First-principles data

Calculations on a-Al$_{0.67}$Si$_{0.21}$B$_{0.12}$O$_{1.605}$ with r2SCAN+rVV10 (remark: a learned potential made the glass) yield a dens. of 2.856 g cm⁻³, a Young's modulus E of 114 GPa, an average cation coordination number of 4.30, a mean bond length ⟨d⟩ of 1.739 Å and a ΔE$_f$ of -3.05 eV per atom.